Simulation summary

Formula & Space group & System & Functional & Remark & Result \\
\hline
extra H atom at an interstitial site in an amorphous Ta$_{2}$O$_{5}$ stack between TiN(001) electrodes, O-enriched by 5.2 per nm² & - & embedded 3.3 Å in the electrode at interface 1, 8.6×10¹³ cm⁻² & DFT-HSE06 & one site in one model & hydrogen Bader charge -0.39 e \\
Ge$_{4}$Se$_{3}$S & P-1 & H atom occupying a Se lattice site (HSe), alloy with ordered site occupancy, 2i crystallographic site with 3 adjacent germanium atoms, 2.57 Å away on average & r2SCAN+rVV10 & - & Bader charge of the H atom in charge state +1 -0.37 e; Bader charge of the H atom in charge state -1 -0.37 e \\